{"formula": "TaVS5", "sg": "I4mm, No. 107", "xc": "PBEsol", "D(E) averaged from about 0.2 eV below to about 0.2 eV above E_F [states/eV per atom]": 0.579}
{"formula": "ZrNbTi2Si4", "sg": "Pmm2", "case": "at 10 GPa", "xc": "r²SCAN", "D(E) averaged from about 0.2 eV below to about 0.2 eV above E_F [states/eV per atom]": 0.482}
{"formula": "CuNi3Sn2Bi", "sg": "Cm, No. 8", "case": "+2% strain applied along the [001] axis", "xc": "PBE", "D(E) averaged from about 0.2 eV below to about 0.2 eV above E_F [states/eV per atom]": 0.585, "strain energy [meV per atom]": 1.128, "uniaxial stress σ (positive in tension) [GPa]": 0.954}
{"formula": "ZrTiSiGe", "sg": "Pmmm, No. 47", "xc": "PBEsol", "D(E) averaged from about 0.2 eV below to about 0.2 eV above E_F [states/eV per atom]": 0.525, "mean Fermi velocity ⟨v_F⟩ [10⁵ m/s]": 3.998}